Simulation summary

Formula  System  Functional  Remark  DOS at the Fermi level in cation layer 13 [per eV per cation]  DOS at the Fermi level in cation layer 14 [per eV per cation]  DOS at the Fermi level in cation layer 15 [per eV per cation]  DOS at the Fermi level in cation layer 16 [per eV per cation]
a shorted capacitor of tetragonal (P4mm) KNbO3 (001) between Rh(001) electrodes  16 cation planes thick, ending in NbO2 below and KO above, fcc Rh strained to fit the film, abrupt single-domain model, polarized toward the top interface, planes counted from the interface that the polarization points away from  r²SCAN+rVV10  not checked against measurements  0.0040  0.00035  0.058  0.045